Simulation summary

1. WO$_{3}$ (space group P4/nmm, #129), (100)-plane biaxial strain: -3.6%, cell clamped out of plane: PET-OMAD-S (machine-learned potential) highest Γ-point phonon frequency of the simulation cell 1129 cm⁻¹, E(ε) − E(0) 48.55 meV per atom, mean in-plane stress σ$_{∥}$ (positive = tensile) -17.47 GPa
2. D019 Ir$_{3}$Mo, (11$\bar{2}$0) in-plane biaxial strain of -1.2%: DFT (r2SCAN) min. optical phonon freq. at Γ (imag. as negative) 102.3 cm⁻¹
3. NbTa$_{2}$ZrB$_{4}$ (space group Pmm2, #25): TPSS V/N 11.8 Å3/atom
4. BeKP (space group P$\bar{6}$m2, #187): hybrid DFT (HSE06) (remark: doubtful) hole effective mass (harmonic mean over directions) 0.437 m_0
5. InCoPdSc (space group F$\bar{4}$3m, #216): DFT-LDA total magnetic moment per atom 0.00 μB per atom
6. KLiCdO2 (space group P3m1): DFT (PBEsol) electron band mass 0.29 m_0
7. Au4Se4IBr3 (space group P1): MS2 (remark: doubtful: it includes the strain energy of another functional's geometry) ΔH$_{f}$ -0.08 eV/atom
8. Al$_{2}$In$_{3}$P$_{3}$As$_{2}$ (space group Imm2, #44): DFT (r2SCAN) computed band gap E$_{g}$ 1.26 eV
9. TiSc$_{2}$N$_{3}$ (space group P$\bar{3}$m1, #164): r2SCAN+SOC density of states within about 0.2 eV of the Fermi energy 0.224 states/eV per atom
10. Fe4Ni5 (space group I4/mmm): DFT (PBEsol) compression modulus 211 GPa
11. ZnCdS$_{2}$ (space group P3m1, #156): WC ΔH$_{f}$ -0.70 eV/atom
12. CaB$_{2}$Te$_{4}$ (space group Cccm, #66): DFT (PBEsol) ΔH$_{f}$ -0.22 eV/atom